Simulation summary

r2SCAN meta-GGA gives an O atom (bonded to 3 Ga; 3.23 Å from the defect) at interstitial H (charge -1; as a hydroxyl; nearest metals In at 2.5 Å, Ga at 2.6 Å, Ga at 2.6 Å, In at 3.0 Å and Ga at 3.2 Å) in amorphous oxide of In and Ga in the atomic ratio 1:5 (remark: such values missed their lab check; a learned potential made the glass; metals trap two of the electrons, and in HSE06 such forms are almost never as stable as charge +1) a ¹⁷O quadrupole coupling constant (C_Q) of 5.74 MHz and an electric field gradient asymmetry parameter of 0.23.

HSE06 on r²SCAN geometries gives an O atom (bonded to 4 In at 2.08 to 2.20 Å) in amorphous oxide of In and Zn in the atomic ratio 5:1 (defect-free quenched configuration #3) (remark: such values missed their lab check; a learned potential made the glass) a ¹⁷O quadrupole coupling constant (C_Q) of 2.05 MHz.

HSE06 on r²SCAN geometries predicts that an O atom (bonded to 4 In; 3.15 Å from the defect) at interstitial H (charge -1; as H on metal; nearest metals In at 1.9 Å, In at 2.0 Å, In at 2.6 Å, In at 3.2 Å and In at 3.5 Å) in amorphous oxide of In and Zn in the atomic ratio 1:1 (remark: such values missed their lab check; a learned potential made the glass; usually not the lowest form at this charge) has a ¹⁷O quadrupole coupling constant (C_Q) of -2.09 MHz.

HSE06 on r²SCAN geometries gives an O atom (bonded to 1 In and 2 Ga at 1.85 to 2.34 Å) in amorphous In-Ga-Zn-O (In:Ga:Zn = 1:3:2) (defect-free quenched configuration #6) (remark: such values missed their lab check; a learned potential made the glass) a ¹⁷O quadrupole coupling constant (C_Q) of 5.38 MHz.

LAK on r²SCAN geometries predicts that an O atom (bonded to 3 In; 2.77 Å from the defect) at an O vacancy holding two H (charge 0; as two H on metals; the missing O was bonded to 2 Ga; nearest metals Ga at 1.7 Å, Ga at 1.9 Å, Ga at 2.6 Å, In at 3.4 Å and In at 3.5 Å) in amorphous oxide of In and Ga in the atomic ratio 1:2 (remark: such values missed their lab check; a learned potential made the glass; includes a lasting rearrangement of the glass) has a ¹⁷O quadrupole coupling constant (C_Q) of 5.07 MHz.

HSE06 on r²SCAN geometries predicts that an O atom (neighbours Ga at 1.90 Å (which has 5 O), Zn at 1.93 Å (4 O), Zn at 1.97 Å (5 O), In at 2.64 Å (5 O); 2.66 Å from the defect) at an O vacancy (charge +2; the missing O was bonded to 2 In, 1 Ga and 1 Zn; nearest metals In at 2.4 Å, In at 2.5 Å, Ga at 2.6 Å, Zn at 2.9 Å and Zn at 3.0 Å) in amorphous In-Ga-Zn-O (In:Ga:Zn = 3:2:1) (remark: such values missed their lab check; a learned potential made the glass) has a ¹⁷O quadrupole coupling constant (C_Q) of -2.93 MHz and an electric field gradient asymmetry parameter of 0.45.

HSE06 on r²SCAN geometries predicts that an O atom (bonded to 3 Ga; 3.63 Å from the defect) at an O vacancy holding one H (charge +1; as H on metal; the missing O was bonded to 3 Ga; nearest metals Ga at 1.9 Å, Ga at 2.1 Å, Ga at 2.1 Å, Ga at 3.0 Å and Ga at 3.2 Å) in glassy Ga2O3 (remark: such values missed their lab check; a learned potential made the glass) has a ¹⁷O quadrupole coupling constant (C_Q) of 5.38 MHz.

LAK on r²SCAN geometries gives an O atom (bonded to 1 Ga and 2 Zn; 2.77 Å from the defect) at an O vacancy holding one H (charge +1; as H on metal; the missing O was bonded to 1 Ga and 3 Zn; nearest metals Ga at 1.8 Å, Zn at 2.0 Å, Zn at 2.3 Å, Zn at 2.8 Å and Ga at 3.4 Å) in amorphous In-Ga-Zn-O (In:Ga:Zn = 1:3:6) (remark: such values missed their lab check; a learned potential made the glass) a ¹⁷O quadrupole coupling constant (C_Q) of 4.00 MHz.

LAK on r²SCAN geometries predicts that an O atom (bonded to 1 Ga and 2 Zn; 2.95 Å from the defect) at an O vacancy holding one H (charge +1; as H on metal; the missing O was bonded to 1 Ga and 3 Zn; nearest metals Ga at 1.8 Å, Zn at 2.1 Å, Zn at 2.6 Å, Zn at 2.8 Å and Ga at 3.2 Å) in amorphous Ga-Zn oxide (Ga:Zn = 1:5) (remark: such values missed their lab check; a learned potential made the glass) has a ¹⁷O quadrupole coupling constant (C_Q) of 4.60 MHz.

r2SCAN meta-GGA gives an O atom (bonded to 2 Ga and 1 Zn; 2.04 Å from the defect) at an O vacancy (charge +2; the missing O was bonded to 2 Ga and 1 Zn; nearest metals Ga at 2.0 Å, Ga at 2.1 Å, Zn at 2.1 Å, Ga at 2.2 Å and Ga at 3.2 Å) in amorphous oxide of Ga and Zn in the atomic ratio 1:1 (remark: such values missed their lab check; a learned potential made the glass; includes a lasting rearrangement of the glass) a ¹⁷O quadrupole coupling constant (C_Q) of 5.84 MHz and an electric field gradient asymmetry parameter of 0.39.

LAK on r²SCAN geometries gives an O atom (bonded to 4 In; 2.99 Å from the defect) at an O vacancy (charge +2; the missing O was bonded to 4 In; nearest metals In at 2.2 Å, In at 2.4 Å, In at 2.7 Å, In at 2.7 Å and In at 3.3 Å) in amorphous oxide of In and Ga in the atomic ratio 3:1 (remark: such values missed their lab check; a learned potential made the glass; includes a lasting rearrangement of the glass) a ¹⁷O quadrupole coupling constant (C_Q) of -3.50 MHz.

r2SCAN meta-GGA gives an O atom (bonded to 4 In at 2.13 to 2.46 Å) in glassy In2O3 (defect-free quenched configuration #7) (remark: such values missed their lab check; a learned potential made the glass; the sign means little, as η is near 1) a ¹⁷O quadrupole coupling constant (C_Q) of -2.15 MHz and an electric field gradient asymmetry parameter of 0.93.

HSE06 on r²SCAN geometries gives an O atom (bonded to 1 In, 2 Ga and 1 Zn at 1.92 to 2.28 Å) in amorphous InGaZnO4 (cooled at 3 K/ps) (defect-free, quenched sample 6) (remark: such values missed their lab check; a learned potential made the glass) a ¹⁷O quadrupole coupling constant (C_Q) of 2.74 MHz.

HSE06 on r²SCAN geometries predicts that an O atom (bonded to 2 In and 2 Ga at 1.86 to 2.39 Å) in amorphous oxide of In and Ga in the atomic ratio 2:1 (defect-free quenched configuration #4) (remark: such values missed their lab check; a learned potential made the glass) has a ¹⁷O quadrupole coupling constant (C_Q) of -3.92 MHz.

r2SCAN meta-GGA gives an O atom (bonded to 2 Ga and 1 Zn; 2.65 Å from the defect) at an O vacancy (charge 0; the missing O was bonded to 2 Ga and 1 Zn; nearest metals Ga at 1.4 Å, Ga at 1.6 Å, Zn at 2.3 Å, Ga at 2.8 Å and Ga at 3.2 Å) in amorphous oxide of Ga and Zn in the atomic ratio 5:1 (remark: such values missed their lab check; a learned potential made the glass) a ¹⁷O quadrupole coupling constant (C_Q) of 6.05 MHz and an electric field gradient asymmetry parameter of 0.23.

r2SCAN meta-GGA predicts that an O atom (bonded to 1 Ga and 3 Zn at 1.90 to 2.10 Å) in amorphous In-Ga-Zn oxide (In:Ga:Zn = 1:1:4) (defect-free, quenched sample 6) (remark: such values missed their lab check; a learned potential made the glass) has a ¹⁷O quadrupole coupling constant (C_Q) of -2.01 MHz and an electric field gradient asymmetry parameter of 0.42.

r2SCAN meta-GGA predicts that an O atom (bonded to 3 In and 1 Ga; 3.25 Å from the defect) at an O vacancy (charge 0; the missing O was bonded to 2 In and 2 Ga; nearest metals Ga at 1.3 Å, In at 1.9 Å, In at 2.2 Å, Ga at 2.6 Å and Ga at 3.6 Å) in amorphous oxide of In and Ga in the atomic ratio 1:1 (remark: such values missed their lab check; a learned potential made the glass; the sign means little, as η is near 1) has a ¹⁷O quadrupole coupling constant (C_Q) of -2.44 MHz and an electric field gradient asymmetry parameter of 0.98.

LAK on r²SCAN geometries gives an O atom (bonded to 1 Ga and 2 Zn; 2.57 Å from the defect) at an O vacancy (charge +2; the missing O was bonded to 2 Ga and 2 Zn; nearest metals Zn at 2.1 Å, Ga at 2.5 Å, Ga at 2.6 Å, Ga at 2.6 Å and Zn at 2.7 Å) in amorphous oxide of Ga and Zn in the atomic ratio 1:2 (remark: such values missed their lab check; a learned potential made the glass) a ¹⁷O quadrupole coupling constant (C_Q) of 4.72 MHz.

HSE06 on r²SCAN geometries gives an O atom (bonded to 3 Ga and 1 Zn; 3.51 Å from the defect) at interstitial H (charge -1; as a hydroxyl; nearest metals Ga at 2.5 Å, Ga at 2.5 Å, Ga at 2.8 Å, In at 2.8 Å and In at 3.0 Å) in amorphous In-Ga-Zn-O (In:Ga:Zn = 1:2:1) (remark: such values missed their lab check; a learned potential made the glass; it may ionize in a larger cell; metals trap two of the electrons, and in HSE06 such forms are almost never as stable as charge +1; includes a lasting rearrangement of the glass) a ¹⁷O quadrupole coupling constant (C_Q) of -2.35 MHz.

HSE06 on r²SCAN geometries gives an O atom (bonded to 4 In; 2.86 Å from the defect) at an O vacancy with one H 4.0 Å away (charge -1; as H on metal; the missing O was bonded to 4 In; the metals nearest to the vacant site are In at 1.7 Å, In at 1.9 Å, In at 2.0 Å, Zn at 3.7 Å and Ga at 3.8 Å) in amorphous In-Ga-Zn-O (In:Ga:Zn = 4:1:1) (remark: such values missed their lab check; a learned potential made the glass; metals trap two of the electrons, and in HSE06 such forms are almost never as stable as charge +1; the sign means little, as η is near 1) a ¹⁷O quadrupole coupling constant (C_Q) of -2.90 MHz.

r2SCAN meta-GGA gives an O atom (bonded to 4 Zn; 2.98 Å from the defect) at an O vacancy holding one H (charge +1; as H on metal; the missing O was bonded to 2 In and 2 Zn; nearest metals Zn at 1.9 Å, Zn at 2.2 Å, In at 2.4 Å, In at 2.4 Å and Zn at 3.1 Å) in amorphous oxide of In and Zn in the atomic ratio 1:3 (remark: such values missed their lab check; a learned potential made the glass) a ¹⁷O quadrupole coupling constant (C_Q) of 1.79 MHz and an electric field gradient asymmetry parameter of 0.78.

HSE06 on r²SCAN geometries gives an O atom (bonded to 3 In at 2.05 to 2.22 Å) in amorphous In-Ga-Zn oxide (In:Ga:Zn = 3:1:1) (defect-free, quenched sample 7) (remark: such values missed their lab check; a learned potential made the glass) a ¹⁷O quadrupole coupling constant (C_Q) of 6.38 MHz.

HSE06 on r²SCAN geometries predicts that an O atom (bonded to 2 In, 1 Ga and 1 Zn at 1.87 to 2.23 Å) in amorphous In-Ga-Zn-O (In:Ga:Zn = 2:3:1) (defect-free quenched configuration #8) (remark: such values missed their lab check; a learned potential made the glass) has a ¹⁷O quadrupole coupling constant (C_Q) of 2.91 MHz.

r2SCAN meta-GGA gives an O atom (bonded to 2 In and 2 Zn; 2.78 Å from the defect) at an O vacancy (charge 0; the missing O was bonded to 5 Zn; nearest metals Zn at 1.7 Å, Zn at 1.8 Å, Zn at 2.0 Å, Zn at 2.1 Å and Zn at 2.5 Å) in amorphous oxide of In and Zn in the atomic ratio 1:2 (remark: such values missed their lab check; a learned potential made the glass; it may ionize in a larger cell) a ¹⁷O quadrupole coupling constant (C_Q) of -1.55 MHz and an electric field gradient asymmetry parameter of 0.77.